Calculated properties

monocation [PdBr(H2O)3]⁺ in water solution, four-coordinate square planar, total spin 0
functional: ωB97M-V/SMD//B3LYP-D4 with no outer waters
Wiberg index for the palladium–bromine bond: 0.62
Pd–Ow Wiberg bond index (min): 0.23
max. WBI(Pd–OH2): 0.32